r2SCAN gives Nb4MoN5 in R-3m (at 20 GPa) (remark: doubtful) a density of states within about 0.2 eV of the Fermi level of 0.452 states/eV per atom.
r2SCAN predicts that Sr2TiRuO6 in I4/m (+1% biaxial strain in the (100) plane) has a density of states within about 0.2 eV of the Fermi level of 0.604 states/eV per atom.
PBE+D3(BJ) gives WHfS2Te2 in P-6m2 (on the lattice of WReS2Te2) a mean distance to the nearest neighbour of 2.657 Å and a mean distance from the Hf site to its 6 nearest neighbours of 2.895 Å.
PET-OMat-S+D3(BJ) (machine-learned potential) gives YInAl2N4 in P4/mmm (on the lattice of ScInAl2N4) a shear modulus (Hill average) of 159.1 GPa, a Young's modulus (Hill average) of 399.1 GPa, an elastic constant C11 of 497.8 GPa, an elastic constant C12 of 165.7 GPa, an elastic constant C13 of 159.2 GPa and an elastic constant C33 of 474.7 GPa.
vdW-DF-cx gives ZrPtP2I2 in Pm a calculated band gap of 0.0 eV.
r2SCAN predicts that a free-standing 2D crystal of platinum dioxide has a hole mass (harmonic mean over directions) of 2.798 m_e and a mean in-plane Young's modulus of the sheet of 141.3 N/m.
PBEsol gives GaAlP2 in R3m (-3% biaxial strain in the (0001) plane) an energy relative to the unstrained cell of 21.32 meV/atom and a mean in-plane stress, positive in tension of -5.726 GPa.
PET-OMat-S (machine-learned potential) predicts that Ni3Cu3Sn2 in Pmm2 has a shear modulus (Hill average) of 44.32 GPa, a Young's modulus (Hill average) of 120.0 GPa, a Poisson's ratio (Hill average) of 0.354, a longitudinal speed of sound in a polycrystal of 4.604 km/s, a transverse speed of sound in a polycrystal of 2.191 km/s and an elastic Debye temperature of 307.5 K.
CHGNet 0.3.0 (machine-learned potential) predicts that SiSn in P63mc (-0.5% biaxial strain in the (0001) plane) has a lowest optical phonon at the zone centre (negative if imaginary) of 34.34 cm⁻¹.
rev-vdW-DF2 predicts that SrSnO2 in P4mm (remark: doubtful: the cell is unstable against strain in DFT) has an elastic constant C11 of 82.86 GPa, an elastic constant C12 of 105.6 GPa, an elastic constant C13 of 41.94 GPa, an elastic constant C33 of 31.91 GPa and an elastic constant C44 of 27.55 GPa.
PBEsol gives Sn3GeO8 in C2/m (-4.5% uniaxial strain along [100]) a calculated smallest direct gap of 0.779 eV.
MEAM (force field) predicts that beta-nickel monoaluminide has an elastic Debye temperature of 507.0 K.
rVV10 gives rhombohedral graphite (carbon) (started as R-3m (form 1)) a bulk modulus of 156 GPa. Experiment gives C (diamond, Fd-3m) a bulk modulus of 443 GPa.
PBE gives vacancy-ordered double perovskite cesium tin(IV) iodide (+2% uniaxial strain along [111]) an energy relative to the unstrained cell of 0.599 meV/atom and a uniaxial stress, positive in tension of 0.202 GPa.
r2SCAN gives CoZnGeO4 in Pnma a largest spin moment on one atom of 2.700 μB.
PBE gives cubic barium zirconate (-2.25% biaxial strain in the (001) plane, other dimensions held) a static dielectric constant of 57. As measured, unstrained BaZrO3 (perovskite, Pm-3m) has a static permittivity of 40 (ceramic).
PBE gives Li8SiGeO8 in Amm2 (+1.6% uniaxial strain along [010], other dimensions held) an electron effective mass of 0.63 m_e.
r2SCAN+rVV10 gives maricite sodium manganese phosphate in Pnma (-1% biaxial strain in the (100) plane) (remark: not the ground state) a largest spin moment on one atom of 4.196 μB.
PBE gives NbTaN2 in P-3m1 an elastic constant C13 of 143.5 GPa, an elastic constant C33 of 776.6 GPa, an elastic constant C44 of 257.7 GPa, a Poisson's ratio (Hill average) of 0.245, a longitudinal speed of sound in a polycrystal of 7.064 km/s and a transverse speed of sound in a polycrystal of 4.106 km/s.
PBE predicts that α-germanium nitride (-0.8% biaxial strain in the (0001) plane) (remark: doubtful) has a hole mass (harmonic mean over directions) of 1.450 m_e and an energy relative to the unstrained cell of 1.876 meV/atom.
r2SCAN predicts that CaHfH6 in C2/m (remark: doubtful: it includes the strain energy of another functional's geometry) has a formation energy of -0.4 eV/atom.
LDA gives CdZn5Te6 in C222 a volume of 25 Å³/atom.
PBEsol gives LiMnAs in P4/nmm (+2% uniaxial strain along [110]) a volume of 15 Å³/atom.
LAK gives titanium in Fm-3m (-3% biaxial strain in the (110) plane) a density of states within about 0.2 eV of the Fermi level of 1.386 states/eV per atom and a mean Fermi velocity of 3.682 10⁵ m/s.